Simulation summary

When AgMn3Ca2Ge4 (C222, no. 21) is calculated with DFT-PBEsol (remark: doubtful), the volume is 17.8 Å³ per atom.